compound & space group & functional & remark & result \\
\hline
Ba2 Bi1 Nb1 O6 & R-3, no. 148 & r²SCAN & the crystal is unstable & energy given off on taking up CO2 2.61 eV per molecule \\
Ba2ScPaO6 & Fm-3m & r²SCAN & - & energy given off on taking up CO2 1.89 eV per molecule; mass that the first step takes up as CO2 6.8 % \\